PbZnSiS4 in R3m, -1.5% biaxial strain in the (0001) plane, other dimensions held; PBEsol; mean density of states in a window of roughly ±0.2 eV centred on EF 0.233 states/eV per atom
WP2 in C2/m, +3% uniaxial strain along [010]; PBE; mean density of states in a window of roughly ±0.2 eV centred on EF 0.325 states/eV per atom
orthorhombic CoB (cobalt boride) in Pnma, under 5 GPa pressure; r2SCAN (remark: doubtful); mean density of states in a window of roughly ±0.2 eV centred on EF 0.170 states/eV per atom
orthorhombic TaNbCN in Pmm2, +2% axial strain in the [010] direction; r2SCAN; mean density of states in a window of roughly ±0.2 eV centred on EF 0.532 states/eV per atom; average band velocity magnitude at EF 3.711 10⁵ m/s; elastic strain energy 6.620 meV per atom; σ (uniaxial, tension positive) 9.278 GPa